Computed values

Compound; Case; Functional; Remark; lg of the substrate-to-substrate uptake rate ratio, Ru(0001) divided by HfO₂, T = 250 °C
clean Ru(0001) vs. amorphous HfO₂ with 6.7 OH/nm²; "initial uptake of MoO2Cl2 after the inhibitor (dimethylamino)trimethylsilane (100 Pa; a layer with a one-molecule gap in each cell wherever it stays), precursor partial pressure 10 Pa"; transition-state theory on optB88-vdW//r2SCAN+rVV10 (no better than guessing on published processes); "r2SCAN+rVV10 missed its lab check on sticking probabilities; first steps on ideal surfaces, not a film's selectivity; one patch of a glass that a learned potential made; this approach missed its lab check on selectivity; uptake on Ru(0001) may be too high"; 0.0